Simulation summary

crystal & space group & case & method & remark & energy of formation [eV] \\
\hline
monoclinic La$_6$SiP$_2$Se$_3$ & C2/m & neutral missing phosphorus atom (VP), supercell size: 36 atoms, reference: pure elements & DFT-PBEsol & - & 3.91 \\
rhombohedral HfLa$_2$SrO$_6$ & R3 & neutral missing lanthanum atom (VLa) (site 1 of 2), supercell size: 40 atoms, reference: pure elements & SCAN+rVV10 & doubtful: it includes the strain energy of another functional's geometry & 12.42 \\
tetragonal Pd$_9$TaY$_2$ & P4/mmm & neutral missing palladium atom (VPd) (site 4 of 4), supercell size: 24 atoms, reference: pure elements & DFT-PBEsol & - & 2.32 \\
trigonal Pd$_6$Sb$_2$P & P31m & neutral antimony on the palladium site (SbPd) (12-fold site), supercell size: 27 atoms, reference: pure elements & r²SCAN+rVV10 & - & 1.66 \\
monoclinic CuLi$_5$O$_4$ & C2/m & neutral lithium on the copper site (LiCu), supercell size: 40 atoms, reference: pure elements & DFT-HSE06 & doubtful: it includes the strain energy of another functional's geometry & 1.17 \\
monoclinic Ta$_3$CrTi$_2$C$_6$ & C2/m & neutral chromium on the tantalum site (CrTa) (site 1 of 2), supercell size: 24 atoms, reference: pure elements & MACE-MPA-0 (machine-learned potential) & - & 1.63 \\
tetragonal Ga$_2$CuRh$_2$MnTi$_2$ & P$\bar{4}$m2 & neutral missing gallium atom (VGa), supercell size: 32 atoms, reference: pure elements & DFT-PBEsol & - & 3.47 \\
GaAlSb2 & C222 & neutral Sb-on-Ga antisite (site 1 of 2), 24-atom cell, from the pure elements & DFT-PBEsol & - & 1.68 \\
monoclinic AlCoSi & P2$_1$/m & neutral missing silicon atom (VSi), supercell size: 36 atoms, reference: pure elements & DFT-HSE06 & doubtful: it includes the strain energy of another functional's geometry & 2.20 \\
trigonal Al$_3$In$_3$N$_2$As$_4$ & P3m1 & neutral missing aluminum atom (VAl) (site 1 of 3), supercell size: 36 atoms, reference: pure elements & PET-OMAD-S (machine-learned potential) & - & 3.09 \\
orthorhombic CdCa$_2$As$_2$ & Cmc2$_1$ & neutral missing calcium atom (VCa) (5-fold site), supercell size: 30 atoms, reference: pure elements & DFT-r2SCAN & doubtful & 4.54 \\
triclinic NbTa$_2$Hf$_3$C$_6$ & P$\bar{1}$ & neutral interstitial oxygen atom (O$_{i}$), supercell size: 24 atoms, reference: pure elements & MS-B86bl & doubtful: it includes the strain energy of another functional's geometry & 2.14 \\
monoclinic Zn$_2$AgPd$_8$ & C2/m & neutral interstitial hydrogen atom (H$_{i}$), supercell size: 33 atoms, reference: pure elements & DFT-PBEsol & - & -0.26 \\
monoclinic Ga$_7$InP$_7$As & Cm & neutral arsenic on the phosphorus site (AsP) (site 3 of 4), supercell size: 32 atoms, reference: pure elements & DFT-PBEsol & - & 0.21 \\
Y6Ge2SbSe3 & P-1 & neutral Ge vacancy, 36-atom cell, from the pure elements & rMS-RPBEl & doubtful: it includes the strain energy of another functional's geometry & 2.59 \\
orthorhombic AlGaNAs & P222$_1$ & neutral missing arsenic atom (VAs), supercell size: 32 atoms, reference: pure elements & DFT (LDA) & doubtful: it includes the strain energy of another functional's geometry & 0.17 \\